Calculated properties

Formula & Symmetry & System & Theory & Result & experiment \\
\hline
NaCuO & I4/mmm & - & DFT-r2SCAN & bulk modulus 52 GPa & - \\
zincblende aluminium arsenide & - & - & r²SCANh & calculated least direct gap 3.15 eV; calculated band gap with spin-orbit coupling 2.16 eV; density 3.71 g/cm³; energy above competing phases -656 meV/atom & smallest direct gap = 3.13 eV, band gap = 2.16 eV (cubic, indirect), density = 3.7 g/cm³ \\
LaRb$_3$Sb$_2$O$_6$ & P$\bar{3}$m1, #164 & - & DFT-HSE06 & net moment 0.00 μB/atom & - \\
(10$\bar{1}$1)-oriented eta-Ni$_3$Ti surface & - & no spin & DFT-r2SCAN & surface energy 2.68 J/m2 & - \\